DFT results

With B2GP-PLYP-D3(BJ)//ωB97X-D3(BJ), we obtain for the gas-phase dissociative ionization e⁻ + As(OMe) → As + OCH3⁺ (rearranged) + 2 e⁻ (remark: not checked against measurements) a thermochemical threshold energy at 0 K of 9.90 eV. With PBE0-D3(BJ)//ωB97X-D3(BJ), we obtain for the gas-phase dissociative electron attachment e⁻ + Te(tBu) → Te + tBu⁻ (remark: not checked against measurements) a thermochemical threshold energy at 0 K of 2.19 eV. Calculations on the fragmentation of gaseous GaH2(NiPr2) into GaH2 and NiPr2⁻ upon electron capture with PBE0-D3(BJ)//ωB97X-D3(BJ) (remark: not checked against measurements) yield a thermochemical threshold energy at 0 K of 2.60 eV. Calculations on the gas-phase ion-pair formation e⁻ + GaMe(NH2)2 → GaMe(NH2)⁺ + NH2⁻ + e⁻ with PBE0-D3(BJ)//ωB97X-D3(BJ) (remark: not checked against measurements) yield a thermochemical threshold energy at 0 K of 9.47 eV. Calculations on the gas-phase dissociative ionization e⁻ + SiH3(nPr) → SiH2(nPr) + H⁺ + 2 e⁻ with CCSD(T)//ωB97X-D3(BJ) (remark: not checked against measurements) yield a thermochemical threshold energy at 0 K of 17.53 eV. Calculations on the gas-phase dissociative electron attachment e⁻ + Cu(NEt2) → Cu⁻ + NEt2 with r2SCAN-D4//ωB97X-D3(BJ) (remark: not checked against measurements) yield a thermochemical threshold energy at 0 K of 0.76 eV. Calculations on dissociative electron attachment to gas-phase YCl2I yielding I⁻ and YCl2 with r2SCAN-D4//ωB97X-D3(BJ) (remark: not checked against measurements) yield a thermochemical threshold energy at 0 K of 0.87 eV. With CCSD(T)//ωB97X-D3(BJ), we obtain for the gas-phase dissociative ionization e⁻ + InMe2(O2CH) → InMe(O2CH)⁺ + CH3 + 2 e⁻ (remark: not checked against measurements) a thermochemical threshold energy at 0 K of 9.56 eV. Calculations on the gas-phase ion-pair formation e⁻ + (CH2SiH3)2 → CH2SiH3⁺ (rearranged) + CH2SiH3⁻ + e⁻ (parent molecule: 1,4-disilabutane) with B2GP-PLYP-D3(BJ)//ωB97X-D3(BJ) (remark: not checked against measurements) yield a thermochemical threshold energy at 0 K of 9.45 eV. With B2GP-PLYP-D3(BJ)//ωB97X-D3(BJ), we obtain for the reaction VO(NH2)(g) + e⁻ → VO(g) + NH2⁺(g) + 2e⁻ (remark: not checked against measurements) a thermochemical threshold energy at 0 K of 14.37 eV. Calculations on H atom elimination from SiH3 upon gas-phase electron capture to leave the SiH2⁻ anion with r2SCAN-D4//ωB97X-D3(BJ) (remark: not checked against measurements) yield a thermochemical threshold energy at 0 K of 1.84 eV. With CCSD(T)//ωB97X-D3(BJ), we obtain for the reaction Ir(SiH3)(CO)3(g) + e⁻ → Ir(CO)3(g) + SiH3⁺(g) + 2e⁻ (remark: not checked against measurements) a thermochemical threshold energy at 0 K of 11.29 eV. Calculations on the gas-phase dissociative ionization e⁻ + AsH(NMe2) → As(NMe2) + H⁺ + 2 e⁻ with ωB97M-V//ωB97X-D3(BJ) (remark: not checked against measurements; a ground state's spin is unsure) yield a thermochemical threshold energy at 0 K of 16.38 eV. Calculations on the appearance of F⁺ from gaseous WF2(OH) under electron impact (co-products: WF(OH) + 2 e⁻) with B2GP-PLYP-D3(BJ)//ωB97X-D3(BJ) (remark: not checked against measurements; a ground state's spin is unsure) yield a thermochemical threshold energy at 0 K of 22.64 eV. Calculations on the gas-phase dissociative electron attachment e⁻ + SeI4 → SeI3⁻ + I with PBE0-D3(BJ)//ωB97X-D3(BJ) (remark: not checked against measurements) yield a thermochemical threshold energy at 0 K of -3.01 eV. Calculations on the gas-phase dissociative electron attachment e⁻ + SiH2(iPr) → SiH(iPr) + H⁻ with r2SCAN-D4//ωB97X-D3(BJ) (remark: not checked against measurements) yield a thermochemical threshold energy at 0 K of 2.38 eV. Calculations on the gas-phase dissociative ionization e⁻ + AlH2(iPr) → AlH2 + iPr⁺ + 2 e⁻ with B2GP-PLYP-D3(BJ)//ωB97X-D3(BJ) (remark: not checked against measurements) yield a thermochemical threshold energy at 0 K of 10.30 eV. Calculations on dissociative electron attachment to gas-phase Ru(O)H yielding H⁻ and RuO with ωB97M-V//ωB97X-D3(BJ) (remark: not checked against measurements) yield a thermochemical threshold energy at 0 K of 2.02 eV. Calculations on the gas-phase dissociative ionization e⁻ + SnEt → Sn + C2H5⁺ + 2 e⁻ with B2GP-PLYP-D3(BJ)//ωB97X-D3(BJ) (remark: not checked against measurements; an atom's spin-orbit lowering may be too small) yield a thermochemical threshold energy at 0 K of 10.12 eV. Calculations on the gas-phase electron–SO2Br collision process yielding the SOBr⁺ fragment ion, a neutral O atom and 2 free electrons with ωB97M-V//ωB97X-D3(BJ) (remark: not checked against measurements) yield a thermochemical threshold energy at 0 K of 13.06 eV. With ωB97M-V//ωB97X-D3(BJ), we obtain for the gas-phase dissociative ionization e⁻ + Ni(dmap) → Ni⁺ + dmap + 2 e⁻ (dmap: 1-dimethylamino-2-propoxo) (remark: not checked against measurements; the double hybrid and the other functionals disagree) a thermochemical threshold energy at 0 K of 11.25 eV. With PBE0-D3(BJ)//ωB97X-D3(BJ), we obtain for the gas-phase dissociative electron attachment e⁻ + HfCp2(OMe) → HfCp2 + OCH3⁻ (remark: not checked against measurements; a ground state's spin is unsure) a thermochemical threshold energy at 0 K of 3.45 eV. Calculations on the formation of the CO⁺/RuF⁻ ion pair in electron collisions with free RuF(CO) molecules with CCSD(T)//ωB97X-D3(BJ) (remark: not checked against measurements) yield a thermochemical threshold energy at 0 K of 14.49 eV. With B2GP-PLYP-D3(BJ)//ωB97X-D3(BJ), we obtain for the reaction CHF2O(g) + e⁻ → CHF2⁺(g) + O⁻(g) + e⁻ (parent molecule: difluoromethoxy radical) (remark: not checked against measurements) a thermochemical threshold energy at 0 K of 11.44 eV.